Simulation summary

r2SCAN+rVV10 predicts that Ir_4 on clean monoclinic WO3(001) (unreacted with the surface) (remark: this method missed its lab check) has a ΔE(upright or heaped − flat-lying) of 1.05 eV.
RPBE//r2SCAN+rVV10 gives the reaction Ni* + 2 HCl(g) + 2 CO(g) → NiCl2(CO)2(g) + H2(g) at the added Ni atom (originally bonded to 3 Ni) on Ni(111) with an adatom (1.30 nm² cell) (remark: not checked against measurements) an overall reaction energy per atom removed of -1.73 eV.
harmonic transition-state theory on RPBE//rev-vdW-DF2 predicts that Cl–H bond cleavage in HCl* on Si-terminated Mo3Si(110) precovered to 11.8 N per nm² (1.35 nm² cell) (remark: the layer has a lower arrangement that the search missed; the surface itself rearranges; counts from the reactant's rearranged layer; the top may be too high, as its layer is in a higher form than the reactant's; may include a further rebuilding of the surface; the barrier may be far too high, as the top wasn't joined to the reactant; any barrier to entering the layer is left out; no saddle, as the path falls straight to the products) has a log10 γ (reaction probability per gas-phase collision with the surface, no blocking by the layer, 300 °C) of -5.7.
HSE06 on r2SCAN geometries gives an O atom (bonded to 2 Ga and 1 Zn at 1.83 to 2.07 Å) in a-GaZnO (Ga:Zn = 5:1) (defect-free, quenched sample 3) (remark: such values missed their lab check; a learned potential made the glass) a ¹⁷O quadrupole coupling constant (C_Q) of 4.93 MHz.